{"formula": "ZrPt", "sg": "Cmcm", "case": "(111) surface", "xc": "r2SCAN+rVV10", "work function [eV]": 4.04}
{"formula": "Ni2Si", "sg": "P-62m", "case": "(30-32) surface, no spin", "measured": "Ni2Si (Pnma): work function = 4.94 eV", "xc": "r2SCAN", "work function [eV]": 4.85}
{"formula": "LaB2C2", "sg": "P4/mbm", "case": "(112) surface", "xc": "r2SCAN", "work function [eV]": 2.14}
{"formula": "HfIr3", "sg": "Pm-3m", "case": "(111) surface", "xc": "r2SCAN", "work function [eV]": 4.79}
{"formula": "Ru3Si7", "sg": "Im-3m", "case": "(211) surface", "xc": "PBEsol", "work function [eV]": 4.70}
{"formula": "NiAs-type TiSb", "sg": "P63/mmc", "case": "(20-23) surface", "xc": "r2SCAN+rVV10", "work function [eV]": 4.28}
{"formula": "La2Co2Ge2N", "sg": "C2/m", "case": "(001) surface", "xc": "r2SCAN", "work function [eV]": 2.62}
{"formula": "RhZn4", "sg": "I4/m", "case": "(101) surface", "xc": "r2SCAN", "work function [eV]": 4.19}
{"formula": "Ta2Be", "sg": "I4/mcm", "case": "(100) surface", "xc": "r2SCAN", "work function [eV]": 4.11}
{"formula": "TiTa6Mo5", "sg": "P4/mmm", "case": "(110) surface", "xc": "r2SCAN+rVV10", "work function [eV]": 4.81}
{"formula": "BaSn2", "sg": "P-3m1", "case": "(11-22) surface", "xc": "r2SCAN", "work function [eV]": 3.27}
{"formula": "LaHg2", "sg": "P6/mmm", "case": "(10-11) surface", "xc": "r2SCAN", "work function [eV]": 3.34}
{"formula": "Fe3Pb", "sg": "Pmmn", "case": "(012) surface", "xc": "r2SCAN", "work function [eV]": 4.25}
{"formula": "Zr2O", "sg": "P-3m1", "case": "(01-11) surface", "xc": "r2SCAN", "work function [eV]": 3.30}
{"formula": "Zr6CuPb2", "sg": "P-62m", "case": "(10-10) surface", "xc": "r2SCAN", "work function [eV]": 3.89}
{"formula": "InSn2Te3", "sg": "P-3m1", "case": "(21-32) surface", "xc": "r2SCAN+rVV10", "work function [eV]": 4.38}
{"formula": "BaSr2Au2", "sg": "R-3", "case": "(0001) surface", "xc": "r2SCAN", "work function [eV]": 2.45}
{"formula": "Sc2ZrN3", "sg": "P-3m1", "case": "(01-12) surface", "xc": "r2SCAN", "work function [eV]": 2.15}
{"formula": "MnFe4", "sg": "Fmmm", "case": "(101) surface", "xc": "r2SCAN", "work function [eV]": 3.73}
{"formula": "Nb3Pd", "sg": "Cmmm", "case": "(112) surface", "xc": "PBEsol", "work function [eV]": 4.57}
{"formula": "Nb2NiSi2", "sg": "P4/mbm", "case": "(100) surface, no spin", "xc": "r2SCAN", "work function [eV]": 4.25}
{"formula": "La2Te", "sg": "Pnma", "case": "(100) surface", "xc": "r2SCAN+rVV10", "work function [eV]": 3.22}
{"formula": "CuMn2S4", "sg": "Fd-3m", "case": "(111) surface", "xc": "r2SCAN", "work function [eV]": 4.54}
{"formula": "ScCu3Ga2", "sg": "P6_3/mmc", "case": "(0001) surface", "xc": "r2SCAN", "work function [eV]": 4.13}
{"formula": "FeCo3Al2", "sg": "P-3m1", "case": "(10-10) surface", "xc": "r2SCAN+rVV10", "work function [eV]": 4.51}
{"formula": "SrNi2Sb2", "sg": "I4/mmm", "case": "(103) surface, no spin", "xc": "r2SCAN", "work function [eV]": 3.85}
{"formula": "Fe2CuGe2", "sg": "Pnma", "case": "(201) surface", "xc": "r2SCAN", "work function [eV]": 4.73}
{"formula": "NbMnCo4", "sg": "F-43m", "case": "(100) surface", "xc": "r2SCAN", "work function [eV]": 4.26}
{"formula": "Sc4Zn", "sg": "I4/mmm", "case": "(105) surface", "xc": "PBEsol", "work function [eV]": 3.69}
{"formula": "Hf2Pd3P3", "sg": "Pnma", "case": "(101) surface", "xc": "r2SCAN", "work function [eV]": 4.64}
{"formula": "Hf3ZnSi3", "sg": "C2/m", "case": "(100) surface", "xc": "r2SCAN", "work function [eV]": 4.14}
{"formula": "hcp Pd", "case": "(10-11) surface", "measured": "Pd (fcc (A1), Fm-3m): work function = 4.99 eV", "xc": "r2SCAN", "work function [eV]": 5.10}